Computed values

[PBE+D3(BJ)] 3R-MoS₂ (R3m, No. 160), pressure: 1 GPa: a-axis length = 3.144 Å, length of lattice vector c = 17.71 Å, ρ_calc = 5.259 g/cm³, ⟨dNN⟩ = 2.395 Å, shortest center-to-vertex distance in the Mo coordination polyhedron = 2.395 Å, longest Mo–neighbour distance in the first coordination sphere = 2.396 Å [expt.: MoS2 (3R, R3m) at ambient pressure: density 5.0098 g/cm³ (single crystal); MoS2 (molybdenite-3R, R3m) at ambient pressure: a = 3.16, c = 18.45 Å]
[LDA (VWN)] FePtNi₆ (Pmm2, No. 25): mean density of states in a window of roughly ±0.2 eV centred on EF = 1.331 states/eV per atom, degree of spin polarisation around EF = -70.85 %, maximum atom-resolved spin moment = 2.891 μ_B